{"formula": "Ba3 Mo1 O6", "sg": "R-3", "xc": "DFT-HSE06", "calculated band gap [eV]": 3.77}